Simulation summary

| Formula | Symmetry | Case | Functional | Remark | Surface energy [J m-2] |
|---|---|---|---|---|---|
| SrBr$_2$ (strontium bromide) | #62 | (301) face | DFT (r2SCAN) | - | 0.17 |
| MgRhGe2 | Cmcm | (111) surface | DFT (r2SCAN) | - | 1.02 |
| RbBiSe$_2$ (rubidium bismuth selenide) | #166 | (10$\bar{1}$7) face | r2SCAN+rVV10 | - | 0.40 |
| Zn$_3$MnS$_4$ (zinc manganese sulfide) | #121 | (001) face | r2SCAN+rVV10 | - | 0.89 |
| CuIn$_3$Sb$_2$Te$_2$ (001) surface | #115 | - | r2SCAN+rVV10 | may be polar | 0.83 |
| BaBe$_2$N$_2$ (barium beryllium nitride) | #140 | (001) face | DFT (r2SCAN) | - | 0.84 |
| Li3FeSi2O7 | P21 | (001) surface | DFT (r2SCAN) | - | 0.83 |
| GaHS$_2$ (110) surface | #33 | - | DFT (r2SCAN) | - | 0.27 |